First-principles data

Formula  Symmetry  Method  Sr 4d projected DOS at the Fermi level (states/eV per Sr atom)  Ga 4s projected DOS at the Fermi level (states/eV per Ga atom)  Ga 4p projected DOS at the Fermi level (states/eV per Ga atom)  Al 3p projected DOS at the Fermi level (states/eV per Al atom)
Sr3Ga2Al4  C2/m  DFT (r2SCAN)  0.35  0.020  0.24  0.33